Simulation summary

When the (0001) surface of AcSCl in R-3m is calculated with r2SCAN+rVV10, the E_surf is 0.3 J/m^2. When the (011) surface of Li16Zn8Al16Se37S2 in P1 is calculated with r2SCAN+rVV10 (remark: may be polar), the E_surf is 0.7 J/m^2.